Simulation summary

| crystal | symmetry | system | method | remark | specific surface energy [J m⁻²] |
|---|---|---|---|---|---|
| Ga<sub>3</sub>Co<sub>2</sub>La<sub>3</sub> | C2/m | (010) facet, 4.4 Å film | HSE06 | doubtful: it includes the strain energy of another functional's geometry | 1.11 |
| AgAl | C2/m | (100) surface, 8.2 Å film | EAM (force field) | - | 0.99 |
| La2Ni | C2/m | (110) surface, 10.5 Å film | PET-OMat-S (machine-learned potential) | - | 0.68 |
| MgCa<sub>2</sub>Se<sub>3</sub> | Immm | (100) facet, 4.0 Å film | PBEsol | - | 0.65 |
| Pt<sub>8</sub>Sb | I4/mmm | (110) facet, 11.9 Å film | r²SCAN | - | 2.00 |
| Ti2V3Si4 | P21/c | (010) surface, 6.4 Å film | SevenNet-0 (machine-learned potential) | - | 2.31 |
| BiCuS<sub>2</sub> | Fdd2 | (100) facet, 5.7 Å film | r²SCAN | - | 0.42 |
| In<sub>2</sub>SeS | Pmn2<sub>1</sub> | (110) facet, 7.6 Å film | HSE06 | doubtful: a label or description may not fit the structure that was computed | 0.45 |
| Ag2Al | P21/m | (010) surface, 8.9 Å film | PBEsol | - | 1.18 |
| FeIr2Ni | I-4m2 | (100) surface, 5.5 Å film | PBEsol | - | 2.99 |
| AlCuIrHf | F-43m | (110) facet, 11.0 Å film | HSE06 | doubtful: it includes the strain energy of another functional's geometry | 1.77 |
| IrPt2 | P-3m1 | (10-10) surface, 12.0 Å film | HSE06 | doubtful: it includes the strain energy of another functional's geometry | 2.08 |
| VCrTlI<sub>6</sub> | P312 | (11-20) facet, 10.6 Å film | HISS | doubtful: it includes the strain energy of another functional's geometry | 0.21 |
| Ga3NPAs | Imm2 | (010) surface, 5.5 Å film | AM05 | doubtful: it includes the strain energy of another functional's geometry | 0.80 |
| Cu<sub>5</sub>Pd<sub>2</sub>Rh | I4/mmm | (100) facet, 9.5 Å film | MS-PBEl | doubtful: it includes the strain energy of another functional's geometry | 1.71 |
| SnAlO<sub>3</sub> | P-31m | (11-20) facet, 7.5 Å film | PBEsol | doubtful: a missing or small moment may come from starting with too little spin, or none | 0.78 |